First-principles data

## amorphous 5:1:6 indium-gallium-zinc oxide, H atom (of a hydroxyl; nearest O at 0.970 and 2.19 Å; its O has Zn at 2.04 Å (which has 4 O), Zn at 2.22 Å (5 O), In at 2.52 Å (6 O)) at interstitial H (charge +1; as a hydroxyl; nearest metals Zn at 2.4 Å, Ga at 2.6 Å, Zn at 2.6 Å, Zn at 2.7 Å and In at 2.8 Å)
LAK on r2SCAN geometries results
remark: such values missed their lab check, which had only other elements; a learned potential made the glass
quadrupole coupling C_Q of ²H: 0.289 MHz
field-gradient asymmetry η: 0.03

## Cl-terminated m-HfO$_2$($\bar{1}$11) (9.2 Cl nm⁻²), reaction Hf(CF3COO)* + Cl* + CF3COOH(g) → Hf(CF3COO)2* + HCl(g) at a top Hf atom (originally bonded to 4 O and 3 Cl), surface unit cell of 1.31 nm²
HSE06-D3(BJ)//r2SCAN+rVV10 results
remark: not checked against measurements; includes the strain of a crowded layer; may include a rearrangement of the surface
reaction energy of the ligand's uptake: -0.39 eV

## InGaZnO4 (P2/m), Li on Zn's site next to interstitial F, with its cations ordered, net spin 1 μB at charge -1 and 0 μB at charge -2
r2SCAN + one-dimensional multiphonon theory with HSE06 coupling results
remark: the pair isn't bound at some charges; such values missed their lab check badly, and real capture can be far faster
direct multiphonon capture cross-section at 300 K (electron capture at charge -1): 3.9e-17 cm²

## amorphous Ga-Zn oxide (Ga:Zn = 1:5), O atom (of a hydroxyl; neighbours Zn at 2.00 Å (which has 4 O), Zn at 2.11 Å (4 O), Zn at 2.14 Å (4 O); H at 0.972 Å; 0.97 Å from the defect) at interstitial H (charge +1; as a hydroxyl; nearest metals Zn at 2.4 Å, Zn at 2.5 Å, Zn at 2.5 Å, Zn at 2.6 Å and Zn at 2.6 Å), 1 eV broadening, energy scale calibrated to ZnO's measured peak
r2SCAN with a full core hole results
remark: such values missed their lab check; a learned potential made the glass
onset of the O K-edge absorption (where the cross-section reaches 0.25 Mb): 533.56 eV
centroid of the O K-edge absorption (over 528 to 548 eV): 539.24 eV
peak energy of the O K-edge absorption (1st of 3 peaks): 535.0 eV
peak energy of the O K-edge absorption (2nd of 3 peaks): 538.8 eV
peak energy of the O K-edge absorption (3rd of 3 peaks): 545.0 eV